Formula; Space group; Case; Method; Remark; Result
Li2BiNbO6; #12; -; DFT-HSE06; -; calculated electronic band gap 3.09 eV
SeS3; #36; -; PBE+D3(BJ); -; electronic DOS in a window of about ±0.4 eV centered on the Fermi energy 0.445 states/eV per atom
Bi2InSbTe6; #8; neutral vacant tellurium site (Va_Te) (site 1 of 6), 30-site supercell; PBE+D3(BJ); -; electronic DOS in a window of about ±0.4 eV centered on the Fermi energy 0.269 states/eV per atom
AlIn3GaP3As2; Pm; -; DFT-PBE; doubtful: the gap is so narrow that the bands may be inverted; electron effective mass m* 0.06 m₀